Calculated properties

a-InGaZnO4 (cooling rate 270 K/ps), Ga atom (neighbours O at 1.83, 1.86, 1.87 and 1.88 Å; nearest metal Zn at 2.89 Å), defect-free, quenched sample 4
functional: LAK ΔSCF on r²SCAN geometries
remark: not checked against measurements; a learned potential made the glass
Ga 2p BE shift vs. mean Ga BE of the defect-free film: 0.14 eV

monoclinic Ga2O3, arsenic substitutional on gallium (As_Ga), charge +2, on the Ga site with 4 O at 1.84 to 1.87 Å, atom: Ga with 4 O at 1.82 to 1.93 Å, 3.1 Å from the defect
functional: r²SCAN ΔSCF
remark: such values missed their lab check, which had only other elements
Ga 2p core-level shift relative to the same site in the perfect crystal: 1.01 eV
ΔEB(Ga 2p) relative to the perfect-crystal Ga site average: 1.06 eV
initial-state term of ΔEB(Ga 2p) (defective minus perfect crystal, same site): 1.02 eV
final-state relaxation contribution to the Ga 2p BE shift from the perfect-lattice value at the same site: -0.01 eV